[DFT (r2SCAN)] TiVGeC(202̄1) (P6₃mc): surface energy γ = 1.9 J/m²
[DFT (r2SCAN)] NaCd₃O₄(310) (Pm3̄m): surface energy γ = 0.9 J/m²
[DFT (r2SCAN)] Hägg carbide (Fe₅C₂), (301̄) slab: surface energy γ = 2.4 J/m²
[r²SCAN+rVV10] ZnAlPS (Pmm2), (112) surface: surface energy γ = 0.9 J/m²
[DFT (r2SCAN)] La2C (R-3m), (10-17) surface: surface energy γ = 0.7 J/m²
[DFT (r2SCAN)] Fe6Ge2Si (P-62m), (20-21) surface: surface energy γ = 1.7 J/m²
[r²SCAN+rVV10] ordered AgGaTe₀.₅S₁.₅(201̄) (C2): surface energy γ = 0.5 J/m²
[DFT (r2SCAN)] MnFe₃(211) (Pm3̄n): surface energy γ = 2.3 J/m²
[DFT (r2SCAN)] BeGeAs2 (I-42d), (211) surface: surface energy γ = 1.0 J/m²
[DFT (r2SCAN)] tetragonal Fe₂B(111) (I4/mcm): surface energy γ = 2.8 J/m²
[DFT (r2SCAN)] PdCd₆(113) (Cmcm): surface energy γ = 0.7 J/m²
[DFT (r2SCAN)] Pt₃Au₂(011̄8) (R3̄m) (remark: perhaps lowered by a distortion): surface energy γ = 1.3 J/m²
[DFT (r2SCAN)] Ti₂SnO₆(310) (Pnnm): surface energy γ = 1.1 J/m²
[DFT (r2SCAN)] ScFeCo2 (Fm-3m), (331) surface: surface energy γ = 2.1 J/m²
[DFT (r2SCAN)] Ba₃Ag₃Cd₈(010) (Immm): surface energy γ = 0.6 J/m²
[DFT (r2SCAN)] Cr₂UO₆(112̄0) (P3̄1m): surface energy γ = 1.5 J/m²
[DFT (r2SCAN)] brownmillerite Sr₂ScGaO₅(211): surface energy γ = 1.2 J/m²
[DFT (r2SCAN)] Mo₅GaC₂(011) (Immm): surface energy γ = 2.6 J/m²
[r²SCAN+rVV10] Ba4Ge2Te5Se3 (P1), (10-1) surface: surface energy γ = 0.4 J/m²
[r²SCAN+rVV10] Cu2CdSiSeS3 (Cm), (11-2) surface: surface energy γ = 0.7 J/m²
[DFT (r2SCAN)] W₃Mo₄(217) (I4/mmm): surface energy γ = 3.4 J/m²
[DFT (LDA)] MoCr₃(100) (Cmcm), nonmagnetic calculation: surface energy γ = 3.8 J/m²
[DFT (r2SCAN)] ScHf₃(001) (Cmcm): surface energy γ = 1.9 J/m²
[DFT (r2SCAN)] RaGa2O4 (P63), (10-11) surface (remark: may be polar): surface energy γ = 1.3 J/m²